[PBEsol on r2SCAN geometries] Mo [Im3̄m], nickel on a lattice site (remark: not checked against measurements): impurity formation energy of Ni with μ_Ni = E_bulk(Ni) = 0.82 eV
[DD-PBE0 on r2SCAN geometries] an extra Ag atom in hydrogenated amorphous silicon, with 10% H, charge -1, Fermi level at mid-gap, mean over cells' lowest sites (remark: not checked against measurements; a learned potential made the glass): formation energy with μ_Ag set to the energy of an isolated Ag atom = -2.15 eV
[r2SCAN+rVV10 on rescaled r2SCAN geometries] TiSi₂ [Fddd], Br bound to the Ti vacancy, Br coordination: 4 Ti + 10 Si, one Si shifted from Si site to Ti site, includes vacancy creation, Br source: HBr (H₂ evolved), reference for removed Ti: pure element (remark: not checked against measurements): solution energy without ZPE correction = 5.97 eV, impurity solution energy after r2SCAN zero-point correction = 5.98 eV
[PBEsol on rescaled r2SCAN geometries] RuSi [Pm3̄m], O bound to the Ru vacancy, O neighboring 2 Si and 1 Ru, vacancy creation included, reference states: O₂(g) for added O, elemental ruthenium for removed Ru (remark: not checked against measurements): solution energy without ZPE correction = 1.10 eV, impurity solution energy after r2SCAN zero-point correction = 1.13 eV
[r²SCAN] an extra Ag atom in amorphous W2C, relaxed from the largest voids, mean over sites (remark: not checked against measurements; a learned potential made the glass; the glass settled further at some sites): E_sol vs. bulk Ag = 2.57 eV
[r2SCAN+rVV10 on rescaled r2SCAN geometries] NiSi [Pnma], He bound to the Si vacancy, He coordinated by 6 Ni and 4 Si, vacancy formation energy included, He referenced to He gas and removed Si to elemental Si (remark: not checked against measurements): solution energy without ZPE correction = 3.26 eV, impurity solution energy after r2SCAN zero-point correction = 3.34 eV
[r²SCAN] MoC [P-6m2], Ru on Mo's site (remark: not checked against measurements): solution energy of Ru relative to bulk Ru and bulk Mo = 0.97 eV
[r2SCAN+rVV10] fluorosilicate glass (SiOF) with 7% F (modelled as Si36F8O68), one triplet O2 molecule, at one cell's lowest site, centred 3.02 Å from the nearest atom of the undisturbed glass, closest contact O to F 2.91 Å (remark: not checked against measurements; the glass is a bond-switching model; the search can miss sites where the gas takes an electron or reacts): binding energy of the dissolved species in the host (free gas as zero, negative if bound) = -0.32 eV, vibrational zero-point contribution to the solution energy E_sol = 0.02 eV